Calculated properties

Q: What does r2SCAN on HSE06 geometries give for the silicon-antimony pair (Si_i–Sb_Si) in Si (charge 0, spin 1/2, about Cs symmetry, nucleus: Si with 4 Si at 2.32 to 2.37 Å, 5.08 Å from the atom with the most spin, mean of 2 alike)?
A: The spin density integrated over the atom's Voronoi cell is 0.031 electrons.

Task: estimate the HSE06 result for the oxygen-oxygen pair (O_i–O_i) in 4H-SiC in P6_3mc, #186 (4H polytype, charge +1, spin 1/2, about Cs symmetry, nucleus: Si with 2 O at 1.58 to 1.70 Å and 2 C at 1.78 Å, 2.61 Å from the atom with the most spin) (remark: this charge is never the stable one).
Answer: spin density integrated over the atom's Voronoi cell 0.018 electrons, s-projected spin magnetization within the atom's PAW sphere 0.002 electrons, spin-up minus spin-down p occupation in the atom's PAW sphere 0.015 electrons and atomic d spin population ρd (PAW sphere) 0.001 electrons

Q: What does DD-PBE0 on HSE06 geometries give for tantalum substituting for hafnium (Ta_Hf) in m-HfO2 (charge -1, spin 1, about C1 symmetry, nucleus: Hf with 7 O at 2.06 to 2.24 Å, 4.04 Å from the atom with the most spin)?
A: The spin density integrated over the atom's Voronoi cell is 0.008 electrons.

Task: estimate the PBEsol on HSE06 geometries result for the copper-nitrogen pair (Cu_i–N_O) in α-quartz SiO2 (charge -1, spin 1/2, about C1 symmetry, nucleus: Cu with 1 N at 1.90 Å, 1 Si at 2.31 Å and 1 O at 2.36 Å, part of the defect and with the most spin) (remark: this charge is never the stable one).
Answer: spin density integrated over the atom's Voronoi cell 0.310 electrons